HSE06 on r2SCAN+rVV10 geometries predicts that wurtzite GaN co-doped with Mg (16.7% of cation sites) and Ti (16.7% of cation sites) ((0001) film, εxx = εyy = -2%, single SQS cell (Ga32Mg8Ti8N48)) (remark: this method missed its lab check) has a calculated electronic band gap (counting any defect levels) of 2.63 eV.
HSE06 on r2SCAN+rVV10 geometries predicts that non-polar orthorhombic (Pbcn) HfO2 with Si on 12.5% of the cation sites, with the dopants filling adjacent cation planes in turn, normal to the polar phase's a axis (no external stress, supercell composition Hf28Si4O64) (remark: not checked against measurements) has a calculated electronic band gap (counting any defect levels) of 5.91 eV.